## Sc2Sb2SeS2Te3, two-dimensional crystal
DFT-r2SCAN results
remark: doubtful: it includes the strain energy of another functional's geometry
energy of mixing from Sc2Sb2Se3Te3 and Sc2Sb2S3Te3 as such sheets: -8.717 meV/atom